Calculated properties

formula  symmetry  case  theory  mean nearest-neighbor separation [Å]  separation of the film's two opposite outermost atomic planes [Å]  separation of the closest pair of atoms [Å]
Nb2Ta3C5 (010) surface  Immm, no. 71  4.4 Å film  DFT-PBEsol  2.132  2.285  2.114
MgSiP2 (010) surface  Pna2_1, no. 33  12.1 Å film  DFT-PBEsol  2.285  10.89  2.119
YScInN3  Imm2  (010) surface, 9.4 Å film  DFT-PBEsol  2.258  7.073  2.185
GaInN2 (11-20) surface  P3m1, no. 156  8.4 Å film  DFT-PBEsol  1.957  7.046  1.849